Computed values

We ran DFT-r2SCAN on Ca2Mg4TeS5 in C2/m, No. 12 and found that its directionally averaged hole effective mass (harmonic mean) is 0.442 m0, its G_Hill is 42.62 GPa, its Hill-averaged Young's modulus is 105.1 GPa, its highest zone-center phonon frequency of the computed cell is 361.2 cm⁻¹, its E_mix (ref. CaMg2S3 and CaMg2Te3, both P-3m1) is 39.50 meV atom⁻¹ and its ν_H is 0.233.
When LiAgSe in Cmme, No. 67 is calculated with DFT-PBEsol, the directionally averaged hole effective mass (harmonic mean) is 0.451 m0, the G_Hill is 6.46 GPa, the Hill-averaged Young's modulus is 18.25 GPa, the ν_H is 0.412 and the polycrystalline longitudinal sound velocity is 2.917 km s⁻¹.
We ran DFT-PBEsol on MgBeSe2 in I-42d, No. 122 and found that its directionally averaged hole effective mass (harmonic mean) is 0.471 m0, its G_Hill is 26.92 GPa, its Hill-averaged Young's modulus is 70.46 GPa, its second-order elastic constant C11 is 93.57 GPa, its second-order elastic constant C12 is 47.98 GPa and its second-order elastic constant C13 is 50.58 GPa.
When HfSn2GeO8 in Cmm2, No. 35 is calculated with vdW-DF-cx, the directionally averaged hole effective mass (harmonic mean) is 1.594 m0.
We ran DFT-PBEsol on K4BrCl3 in Imm2 and found that its directionally averaged hole effective mass (harmonic mean) is 1.863 m0, its G_Hill is 3.68 GPa, its Hill-averaged Young's modulus is 10.11 GPa, its highest zone-center phonon frequency of the computed cell is 154.9 cm⁻¹, its E_mix (ref. KCl and KBr, both P63/mmc) is 3.818 meV atom⁻¹ and its ν_H is 0.374.
When Ru3As2P10 in P1 is calculated with DFT-PBEsol (remark: doubtful), the directionally averaged hole effective mass (harmonic mean) is 0.538 m0.
When BeMgCd2Te2Se2 in Cmm2, No. 35 is calculated with r2SCAN+D3(BJ), the directionally averaged hole effective mass (harmonic mean) is 0.361 m0 and the E_mix (ref. BeMgCd2Te4 and BeMgCd2Se4, both P-42m) is 20.27 meV atom⁻¹.
We ran DFT-PBEsol on SrZrO2Te in P4mm, No. 99 (remark: doubtful) and found that its directionally averaged hole effective mass (harmonic mean) is 0.798 m0.
When Bi2ScO4F in C2/m, No. 12 is calculated with BEEF-vdW (remark: doubtful), the directionally averaged hole effective mass (harmonic mean) is 1.058 m0.
We ran DFT-r2SCAN on Cu2CdSiSe2Te2 in C2, No. 5 and found that its directionally averaged hole effective mass (harmonic mean) is 0.227 m0 and its highest zone-center phonon frequency of the computed cell is 381.8 cm⁻¹.
When Mg3Zn2STe4 in Cm is calculated with vdW-DF3-opt1, the directionally averaged hole effective mass (harmonic mean) is 0.343 m0.
When Ba2GaNbO6 in Fm-3m, No. 225 is calculated with AK13 (remark: doubtful), the directionally averaged hole effective mass (harmonic mean) is 1.567 m0.
We ran DFT-r2SCAN on Ga2Al3As4Sb in R3m, No. 160 and found that its directionally averaged hole effective mass (harmonic mean) is 0.260 m0.
We ran DFT-PBEsol on Cs2MoOCl5 in I4mm, No. 107 and found that its directionally averaged hole effective mass (harmonic mean) is 2.584 m0, its G_Hill is 5.94 GPa, its Hill-averaged Young's modulus is 15.12 GPa, its second-order elastic constant C11 is 18.10 GPa, its second-order elastic constant C12 is 5.55 GPa and its second-order elastic constant C13 is 8.50 GPa.
We ran DFT (LDA) on Ca2Zn3Se5 in R3m and found that its directionally averaged hole effective mass (harmonic mean) is 0.429 m0.
When ScAlTa2O8 in Cmmm, No. 65 is calculated with DFT-r2SCAN, the directionally averaged hole effective mass (harmonic mean) is 1.949 m0.
When CaPdO3 in Cmcm, No. 63 is calculated with DFT-r2SCAN (remark: doubtful), the directionally averaged hole effective mass (harmonic mean) is 2.160 m0.
When KMg4Sb3 in P4/mmm, No. 123 is calculated with MS0, the directionally averaged hole effective mass (harmonic mean) is 0.496 m0.
We ran OFR2 on KRbAgRhF6 in F-43m, No. 216 (remark: doubtful) and found that its directionally averaged hole effective mass (harmonic mean) is 6.050 m0.
We ran DFT-r2SCAN on Sr2ZnO2Br2 in C2/m, No. 12 and found that its directionally averaged hole effective mass (harmonic mean) is 1.817 m0 and its highest zone-center phonon frequency of the computed cell is 695.8 cm⁻¹.
We ran optPBE-vdW on Ba2CaPbS4 in P2/m, No. 10 (remark: doubtful) and found that its directionally averaged hole effective mass (harmonic mean) is 0.604 m0.
We ran DFT-r2SCAN on RbLi2BiBr6 in R-3, No. 148 and found that its directionally averaged hole effective mass (harmonic mean) is 2.188 m0 and its highest zone-center phonon frequency of the computed cell is 247.4 cm⁻¹.
When GeBi4STe6 in P-3m1, No. 164 is calculated with DFT (LDA) (remark: doubtful: the gap is so narrow that the bands may be inverted), the directionally averaged hole effective mass (harmonic mean) is 0.060 m0.
When AgAlSeS in I212121, No. 24 is calculated with rMS-RPBEl (remark: doubtful), the directionally averaged hole effective mass (harmonic mean) is 1.168 m0.